Sc4As3S in Cmmm | r2SCAN, for the best-conducting or the mean polarisation (remark: above a zero of ε1 at 0.99 eV that is too damped to count) | energy ħω_pl of the lowest plasma resonance (highest-conductivity or mean polarisation) 17.97 eV